CH3O adsorbed on the Rh(111) surface with 1.9 preadsorbed Cp ligands per nm², supercell area of 1.57 nm²
functional: rev-vdW-DF2
remark: this method missed its lab check on clean surfaces
formation energy (against CH4(g), H2O(g) and H2(g)): 1.00 eV

Al(acac)(CH3) adsorbed on Al/Cu-terminated η2-CuAl(001) (axes b < c < a), acac: acetylacetonate
functional: optB88-vdW//rev-vdW-DF2
remark: the same calculation in rev-vdW-DF2 missed its lab check
formation energy (against Al(s), CH4(g), H2O(g) and H2(g)): 1.44 eV